Ti2TaPd3Si2Ge (space group Pm) was studied in LAK (remark: doubtful: it includes the strain energy of another functional's geometry), where its energy of mixing ΔE_mix (reference states: Ti2TaPd3Ge3 and Ti2TaPd3Si3, both in space group Amm2) equals -0.074 meV per atom.